Calculated properties

With r²SCAN, we obtain for hexagonal InNi2Y (P6_3/mmc, No. 194) an enthalpy of formation of -0.41 eV per atom.
With PBEsol, we obtain for tetragonal Ni4W (I4/m, No. 87) an enthalpy of formation of -0.13 eV per atom.
Calculations on Ca4AgAu2Bi (R-3m) with r²SCAN yield an enthalpy of formation of -0.75 eV per atom.
With r²SCAN, we obtain for Al5PNAsSb2 (Cm) an enthalpy of formation of -0.44 eV per atom.
Calculations on Na2Li2SrP2 (R-3m) with HSE06 yield an enthalpy of formation of -0.76 eV per atom.
With r²SCAN, we obtain for cubic BiCu6PS8 (F-43m, No. 216) an enthalpy of formation of -0.27 eV per atom.
With r²SCAN, we obtain for La5Ag3 (P4/mmm) an enthalpy of formation of -0.18 eV per atom.
Calculations on orthorhombic Ag5Pd6Mg (Cmmm, No. 65) with PET-MAD-S 1.6 (machine-learned potential) yield an enthalpy of formation of -0.17 eV per atom.
With AM05, we obtain for LuLi4Ag (P6/mmm) (remark: doubtful: it includes the strain energy of another functional's geometry) an enthalpy of formation of 0.05 eV per atom.
Calculations on YHfP2 (R-3m) with mBEEF (remark: doubtful: it includes the strain energy of another functional's geometry) yield an enthalpy of formation of -1.55 eV per atom.
Calculations on orthorhombic AgCuSb2S4 (Pmn2_1, No. 31) with PET-MAD-S 1.6 (machine-learned potential) yield an enthalpy of formation of -0.30 eV per atom.
With optB88-vdW, we obtain for Hf2ZrC3 (I4/mmm) (remark: doubtful: it includes the strain energy of another functional's geometry) an enthalpy of formation of -1.13 eV per atom.